Calculations on an N atom (in C11H25HfN3; bonded to 2 C and Hf) of reacted HfCp(NMe2)3 (turned into C11H25HfN3 (with H2 from the slab, on O)) on α-quartz SiO2(0001) with 9.7 geminal silanols per nm² (coverage 0.70 per nm²) with HSE06 ΔSCF on r²SCAN+rVV10 geometries (remark: its lab check passed, but had no case like this; other products may be lower) yield a N 1s binding energy (referenced to the vacuum level of the adsorbate-free surface, calibrated to one measured line) of 403.99 eV.

With r2SCAN, we obtain for an O atom (bonded to 2 In and 1 Ga; 3.82 Å from the defect) at interstitial H (charge +1; as a hydroxyl; nearest metals Ga at 2.5 Å, Zn at 2.6 Å, In at 2.7 Å, In at 2.9 Å and In at 3.1 Å) in amorphous indium gallium zinc oxide with an atomic ratio of In:Ga:Zn = 3:1:1 (remark: such values missed their lab check; a learned potential made the glass; the sign means little, as η is near 1) a ¹⁷O quadrupolar coupling constant C_Q of 3.55 MHz and an asymmetry ηQ of the quadrupole coupling tensor of 0.92.

With PBEsol ΔSCF on r²SCAN+rVV10 geometries, we obtain for a surface Hf atom (bonded to 4 F and O, and to C of the adsorbate; 0.2 Å below the adsorbate-free surface's top heavy atom) beside reacted InMe3 (split into C2H6In (on F) and CH3 (on Hf)) on monoclinic HfO₂ (1̄11) surface after fluorination (18.3 × 10¹⁴ F atoms/cm²) (coverage 0.76 per nm²) (remark: its lab check passed, but had no case like this; the surface is metastable, as it has a lower form; its calibration, in a metal, may not carry over; other products may be lower; less sure for a transition metal in a compound) a Hf 4f7/2 binding energy (referenced to the vacuum level of the adsorbate-free surface, calibrated to one measured line) of 23.95 eV.

Calculations on one He atom in HfSiO₄ (amorphous) (at one cell's lowest site, centred 2.7 Å from the nearest atom of the undisturbed glass, closest contact He to O 2.72 Å) with r²SCAN on r²SCAN+rVV10 geometries (remark: not checked against measurements; a learned potential made the glass) yield a ΔE_sol (free gas → dissolved state, negative if exothermic) of 0.02 eV.